Simulation summary

formula & symmetry & case & method & electron-phonon coupling constant λ \\
\hline
B$_{4}$Ti$_{4}$Zn & No. 71 & - & linear response in r2SCAN & 0.22 \\
V2RuSi & P4122 & spin-orbit: if heavy & linear response in r2SCAN & 0.48 \\
Nb2B2C & R-3m & - & linear response in r2SCAN & 0.79 \\
PbPtZr$_{6}$ & No. 200 & - & linear response in r2SCAN & 0.78 \\